Calculated properties

Q: What does DFT (r2SCAN) give for Na₂Ba₃Pd in Cmmm?
A: The λ⟨ω²⟩ (r2SCAN, with any SOC correction) is 12 meV² and the logarithmic average phonon frequency ω_log in r2SCAN, including any spin-orbit correction is 4.3 meV.